DFT results

CaY2HfP4 (P2/m), neutral Ca vacancy, 32-atom cell | r2SCAN | density of states within about 0.4 eV of the Fermi energy 0.272 states/eV per atom
intermetallic PtPd3 (P-6m2), (11-20) facet, 5.5 Å thick | PBEsol | surface formation energy 2.1 J/m^2
Sc2AlN3 (scandium aluminum nitride), film with its surfaces parallel to the (100) planes, parent-cubic {211} orientation, thickness of about 11 Å, with replacement of the outermost scandium by indium | PBEsol | average nearest-neighbor distance 2.062 Å | thickness t measured between outermost atomic centres 9.690 Å | shortest interatomic distance between a substituted site and the remainder of the film 2.188 Å
intermetallic TiNbMo2Al12 (I4/mmm), V_Al[0] center (next to 8 Al and 4 Mo), 32-atom host supercell | OFR2 | density of states within about 0.4 eV of the Fermi energy 0.248 states/eV per atom
InAlBSb3 (Imm2), (010) facet, 6.2 Å thick | r2SCAN+D3(BJ) | surface formation energy 0.7 J/m^2
Mg3Zr2Ga3 (Pmmm) | vdW-DF-C09 | density of states within about 0.4 eV of the Fermi energy 0.354 states/eV per atom
BaPd2SnSb (barium palladium tin antimonide) (P4/nmm), V_Sn[0] center, 30-atom host supercell, chemical potentials taken from the elemental phases | r2SCAN | defect formation enthalpy ΔHf 1.9 eV
intermetallic ZrIrCuAl (F-43m) | HSE06 | density of states within about 0.4 eV of the Fermi energy 0.511 states/eV per atom
Zr2PdS4 (zirconium palladium sulfide) (I4_1/amd), B_S center, substituted fraction x = 1/16 | r2SCANh (remark: doubtful) | net spin magnetisation per cell 1 μB
intermetallic Hf3Pd2In3 (P-62m) | SevenNet-0 (machine-learned potential) | volume 20 Å³/atom
ScNi2P2 (scandium nickel phosphide) (I4/mmm), (100) facet, 7.4 Å thick | HSE06 | density of states within about 0.2 eV of the Fermi energy 0.293 states/eV per atom
intermetallic MgLaAu2Zn2 (P-3m1), (11-20) facet, 4.5 Å thick | vdW-DF3-opt1 (remark: doubtful: it includes the strain energy of another functional's geometry) | surface formation energy 1.1 J/m^2
In2Al6As3Sb5 (R3m), V_Al[0] center (site 4 of 6), 48-atom host supercell, chemical potentials taken from the elemental phases | r2SCAN (remark: doubtful: it includes the strain energy of another functional's geometry) | defect formation enthalpy ΔHf 4.0 eV
LiSbF6 (R-3), (10-10) surface, 4.5 Å film | HSE06 | computed Eg 2.3 eV
YPdAs (yttrium palladium arsenide) (P6_3mc), (11-20) facet, 6.4 Å thick | SevenNet-0 (machine-learned potential) | surface formation energy 1.0 J/m^2
AlB2-type ScB2, (10-11) facet, 8.5 Å thick | vdW-DF3-opt2 | density of states within about 0.2 eV of the Fermi energy 0.326 states/eV per atom
intermetallic Hf5Co4Pd (P4/mmm), (110) facet, 8.8 Å thick | r2SCAN+rVV10 (remark: doubtful: it includes the strain energy of another functional's geometry) | surface formation energy 2.3 J/m^2
La2NiN2 (lanthanum nickel nitride) (I4/mmm), C_N center, substituted fraction x = 1/10 | r2SCAN (remark: doubtful: the average over energy may be far from the value at the Fermi level itself, and can even change the other way) | density of states within about 0.4 eV of the Fermi energy 0.475 states/eV per atom
intermetallic Co3NiCu3 (R3m), (11-20) facet, 3.7 Å thick | PBEsol | density of states within about 0.2 eV of the Fermi energy 1.172 states/eV per atom | electron spin polarization in an energy window around EF -71.36 % | largest atomic spin magnetic moment 1.921 μB
intermetallic BaIn3Bi2 (C2/m) | v2-sregTM | density of states within about 0.4 eV of the Fermi energy 0.409 states/eV per atom
intermetallic Ti5RuFe4 (P4/mmm), (110) facet, 8.3 Å thick | PBEsol | average nearest-neighbor distance 2.452 Å | height difference between the highest and lowest nuclei in the film 6.357 Å | minimum interatomic distance 2.346 Å
beta-Mn-type Mo3Al2C | MS1 | density of states within about 0.4 eV of the Fermi energy 0.632 states/eV per atom
LaNi9In2 (P4/mbm), (100) surface, 8.2 Å film | r2SCAN | net magnetic moment μ 0.3 μB/atom
ordered CdS0.2Te0.8 (Imm2), (100) facet, 9.0 Å thick | PBEsol | electron affinity (EA) 3.9 eV